DFT results

bare, unpassivated (0001) surface of the α polymorph of Al$_2$O$_3$, C atom (in C2H6N; bonded to 3 H and N; one of 2 alike) of the adsorbed product of the step SiMe2(NMe2)2 → SiMe2(NMe2)* + NMe2*, adsorption density 0.73 nm⁻² by HSE06 ΔSCF on r²SCAN+rVV10 geometries (remark: not checked against measurements; the product may have lower forms) => C 1s XPS chemical shift vs. C bonded to 3 H and one N in gas-phase BDMADMS -1.40 eV
amorphous HfO$_2$ surface with OH at an areal density of 6.7 nm⁻², C atom (in C8H25HfN4; bonded to 3 H and N; one of 8 alike) of reacted Hf(NMe2)4 (turned into C8H25HfN4 (with H from the slab, on Hf and O)), adsorption density 0.84 nm⁻² by r²SCAN ΔSCF on r²SCAN+rVV10 geometries (remark: not checked against measurements; one small patch, and a learned potential made the glass; other products may be lower) => C 1s CLS vs. the C site with one N and 3 H as bonded neighbours in gas-phase TDMAHf -0.67 eV, initial-state term of ΔE$_B$(C 1s), referenced to C coordinated to 3 H and N in the free Hf(NMe₂)₄ molecule 0.16 eV, final-state contribution to the C 1s binding energy shift relative to C bonded to 3 H and N in gas-phase Hf(NMe2)4 -0.83 eV
Si(100)(2×1) with 0.5 ML OH and 0.5 ML H paired on each dimer, with OH confined to one side of the row, C atom (in C3H6O2; bonded to 3 H and C) of reacted EtCOOH (inserted into a surface Si-Si bond), adsorption density 0.85 nm⁻² by r²SCAN ΔSCF on r²SCAN+rVV10 geometries (remark: not checked against measurements; other products may be lower) => core-level C 1s binding-energy shift (relative to C bonded to 3 H and C in gaseous EtCOOH) -1.62 eV, initial-state part of the C 1s shift (relative to C bonded to 3 H and C in gaseous EtCOOH) 0.01 eV, final-state (screening) part of the C 1s shift (relative to C bonded to 3 H and C in gaseous EtCOOH) -1.63 eV
bare RuAl(110) surface, C atom (bonded to 2 H, N and C) of intact adsorbed HNEtMe, adsorption density 1.00 nm⁻² by RPBE ΔSCF on r²SCAN+rVV10 geometries (remark: not checked against measurements) => core-level C 1s binding-energy shift (relative to C bonded to 2 H, N and C in gaseous HNEtMe, after adding the adsorbate-free surface's work function) -0.51 eV
clean Rh(111) surface, C atom (in C2H5S; bonded to 3 H and C) of reacted EtSH (split into C2H5S (on Rh) and H (on Rh)), adsorption density 1.01 nm⁻² by r²SCAN ΔSCF on r²SCAN+rVV10 geometries (remark: not checked against measurements; other products may be lower) => core-level C 1s binding-energy shift (relative to C bonded to 3 H and C in gaseous EtSH, after adding the adsorbate-free surface's work function) -0.87 eV, initial-state part of the C 1s shift (relative to C bonded to 3 H and C in gaseous EtSH, after adding the adsorbate-free surface's work function) 1.13 eV, final-state (screening) part of the C 1s shift (relative to C bonded to 3 H and C in gaseous EtSH, after adding the adsorbate-free surface's work function) -2.00 eV
dried amorphous SiO$_2$ surface with strained, exposed Si and a free OH density of 1.4 nm⁻², C atom (bonded to 3 H and C) of intact adsorbed MeCHO, adsorption density 0.69 nm⁻² by HSE06 ΔSCF on r²SCAN+rVV10 geometries (remark: not checked against measurements; one small patch, and a learned potential made the glass; the surface is metastable, as it has a lower form; at best metastable, as a reacted form is lower; less sure, as electrons probably drifted into a level that the hole pulls down) => core-level C 1s binding-energy shift (relative to C bonded to 3 H and C in gaseous MeCHO) 0.60 eV
clean Mo(110) surface, C atom (bonded to 3 H and C; one of 3 alike) of intact adsorbed tBuCOOH, adsorption density 0.89 nm⁻² by PBEsol ΔSCF on r²SCAN+rVV10 geometries (remark: not checked against measurements) => core-level C 1s binding-energy shift (relative to C bonded to 3 H and C in gaseous tBuCOOH, after adding the adsorbate-free surface's work function) -1.24 eV
Ir(111), with a quarter layer of O in fcc hollows (2×2), C atom (in CH3; bonded to 3 H, and to O of the surface) of reacted AlMeCl2 (split into AlCl2 (on Ir and O) and CH3 (on O)), coverage 0.98 per nm² by r²SCAN ΔSCF on r²SCAN+rVV10 geometries (remark: not checked against measurements; other products may be lower) => core-level C 1s binding-energy shift (relative to C bonded to 3 H and Al in gaseous AlMeCl2, after adding the adsorbate-free surface's work function) 0.64 eV, initial-state part of the C 1s shift (relative to C bonded to 3 H and Al in gaseous AlMeCl2, after adding the adsorbate-free surface's work function) 2.35 eV, final-state (screening) part of the C 1s shift (relative to C bonded to 3 H and Al in gaseous AlMeCl2, after adding the adsorbate-free surface's work function) -1.71 eV
bare Ru(0001), C atom (in C10H24N3W; bonded to N and 3 C; one of 2 alike) of reacted W(NtBu)2(NMe2)2 (split into C10H24N3W (on Ru) and C2H6N (on Ru)), coverage 0.63 per nm² by r²SCAN ΔSCF on r²SCAN+rVV10 geometries (remark: not checked against measurements; other products may be lower) => core-level C 1s binding-energy shift (relative to C bonded to N and 3 C in gaseous W(NtBu)2(NMe2)2, after adding the adsorbate-free surface's work function) -0.02 eV, initial-state part of the C 1s shift (relative to C bonded to N and 3 C in gaseous W(NtBu)2(NMe2)2, after adding the adsorbate-free surface's work function) 1.81 eV, final-state (screening) part of the C 1s shift (relative to C bonded to N and 3 C in gaseous W(NtBu)2(NMe2)2, after adding the adsorbate-free surface's work function) -1.83 eV
HfZrO4 (Pc), C on O's site next to N on O's site, polar orthorhombic phase, Hf and Zr in alternate (001) planes, charge +3, on the O site with 2 Hf at 2.04 to 2.13 Å and 1 Zr at 2.17 Å and the O site with 2 Hf at 2.13 to 2.25 Å and 2 Zr at 2.13 to 2.26 Å, atom: C with 1 N at 1.31 Å, 1 O at 1.38 Å, 2 Hf at 2.32 to 2.57 Å and 1 Zr at 2.50 Å, part of the defect by r²SCAN ΔSCF (remark: such values missed their lab check) => C 1s binding energy minus that of carbon substituting for oxygen in charge state -2 7.60 eV, initial-state component of the C 1s XPS chemical shift, referenced to carbon substituting for oxygen in the -2 charge state 6.82 eV, final-state relaxation contribution to the C 1s BE shift (reference: C on the O sublattice at charge -2) 0.78 eV
amorphous InGaZnO4 with 6.9 OH per nm², C atom (bonded to H, 2 C and Zr; one of 5 alike) of intact adsorbed ZrCp(NMe2)3, coverage 0.86 per nm² by PBEsol ΔSCF on r²SCAN+rVV10 geometries (remark: not checked against measurements; one small patch, and a learned potential made the glass; the surface is metastable, as it has a lower form; at best metastable, as a reacted form is lower) => core-level C 1s binding-energy shift (relative to C bonded to H, 2 C and Zr in gaseous ZrCp(NMe2)3) 0.12 eV
SiO2 on the polar faces of 4H-SiC (model 4), C atom (bonded to 1 C at 1.65 Å and 3 Si at 1.89 to 1.94 Å; 1.1 Å from the defect's centre; 1.3 Å into the 4H-SiC from the interface at the Si face (0001) of 4H-SiC) at a regular C-C bond with added H (charge +1; 0.2 Å into the 4H-SiC from the interface at the Si face (0001) of 4H-SiC) in a stack by HSE06 ΔSCF (remark: atoms' shifts narrowly missed their lab check; one small model of the interface; the passivant doesn't stay bonded at the defect) => C 1s binding energy shift with respect to the average in the interior of defect-free 4H-SiC 1.40 eV